The Mg–F complex (Mg_Zn–Fᵢ) in IGZO (InGaZnO₄) (#10) (Ga and Zn ordered in rows, charge 0, spin 1/2, about C1 symmetry, nucleus: F with 1 Ga at 1.85 Å and 1 Mg at 1.88 Å, part of the defect, 2.26 Å from the atom with the most spin) was studied in HSE06 hybrid DFT (remark: a lower, rearranged state exists; in a test radical the isotropic part was over 25% off the all-electron value), where its Fermi contact hyperfine constant for ¹⁹F equals 66.8 MHz and its anisotropic ¹⁹F hyperfine constant b (A∥ = a + 2b) equals 66.1 MHz.

Within rev-vdW-DF2//r2SCAN+rVV10, the reaction O-Ru(C5H5)* + N2H4 → O-Ru(NHNH2)* + CpH (co-reactant's ligand exchange; following O-H* + RuCp2 → O-Ru(C5H5)* + CpH; the grafted Ru is bonded to one O and one OH of the surface) on hydroxylated α-cristobalite SiO₂(101) with 4.9 single silanols per nm² (1.63 nm² cell) (remark: not checked against measurements) is found to have an adsorption energy prior to reaction, negative for binding of -1.57 eV, a reaction energy after desorption of the gaseous product, relative to the separated reactants of 2.48 eV, an energy of the separated products relative to the separated reactants, at the best site found of 1.91 eV, a pre-desorption reaction energy, from separated reactants to adsorbed products of -0.53 eV and an energy required to desorb the gaseous product of 3.01 eV.